formula & theory & remark & bond cleavage energy at 0 K [eV] \\
\hline
reaction Ru(O)H(g) → RuO(g) + H(g) & CCSD(T)//ωB97X-D3(BJ) & not checked against measurements; some of this molecule's thresholds have a large triples correction & 2.78 \\